When H_O (one H on an O site) in amorphous In-Ga-Zn oxide with In:Ga:Zn = 4:2:3 (charge 0, with H bonded to Zn at 1.58 Å, Ga at 1.79 Å, and 2.39 Å from the nearest O) is calculated with r²SCAN (remark: a learned potential made the glass), the Bader charge of H is -0.44 e.